Calculated properties

| Formula | Symmetry | System | Method | Binding energy of the lowest singlet exciton by the Bethe-Salpeter equation [eV] | Height of the first bright exciton above the lowest singlet [meV] | Separation of the lowest singlet from the first that isn't dark [meV] | Total oscillator strength of the first bright exciton [per nm³] | Best-polarised oscillator strength of the first bright exciton [per nm³] | Height of the lowest singlet exciton above the lowest triplet [meV] |
|---|---|---|---|---|---|---|---|---|---|
| Rb$_3$SbF$_6$ | P2$_1$/c, No. 14 | gap: G0W0 | the Bethe-Salpeter equation (on r²SCAN's bands) | 1.971 | 0.000 | 0.000 | 0.74 | 2.2 | 1430.7 |